With PBEsol+D3(BJ)-ATM, we obtain for SnCs2Cl4IBr (space group I4mm) a formation energy of -1.63 eV atom⁻¹.
With mBEEF, we obtain for Ag4SrBaGe2Si2 (space group Amm2) (+4.5% equibiaxial strain in (001), other strain components zero) a density of states within about 0.2 eV of the Fermi energy of 0.350 states/eV per atom.
With PET-OMat-S (machine-learned potential), we obtain for Ti4ZrHfSc2Sb4 (space group Amm2) a cell volume per atom of 20.8 A^3/atom.
Calculations on L12 MnNi3 (space group Pm-3m) (+2% uniaxial strain along [110]) with hybrid DFT (HSE06) yield a density of states within about 0.2 eV of the Fermi energy of 0.321 states/eV per atom, a near-E_F spin polarization of -25.21 %, a largest local spin magnetic moment μ_spin of 3.958 Bohr magnetons, a total energy per atom referenced to zero strain of 2.391 meV per atom and a σ (uniaxial, tension positive) of 3.371 GPa. Experimentally, unstrained MnNi3 (Pm-3m) has an ordered moment of 3.18 μB (for Mn, ordered alloy, average Mn moment).
Calculations on CdHg2MgTe4 (space group I-4) with DFT (r2SCAN) (remark: without LO-TO splitting) yield a highest-frequency Γ mode without LO–TO splitting of 246 1/cm.
Calculations on PtTiS3Se (space group P3m1) with HSE06+D3(BJ) yield a theoretical bandgap energy of 0.00 eV.
Calculations on Cu4MgTe2Se3 (space group P1) with DFT-PBEsol yield a calculated density of 5.634 g/cc, a mean nearest-neighbor separation of 2.394 Å, a cell length a of 5.580 Å, a lattice constant b of 6.845 Å, a c of 7.008 Å and an average Cu-site bond length (4 nearest neighbors) of 2.412 Å.
With PET-OMat-S (machine-learned potential), we obtain for InSrRb2 (space group P4/mmm) (remark: without LO-TO splitting) a highest-frequency Γ mode without LO–TO splitting of 78 1/cm.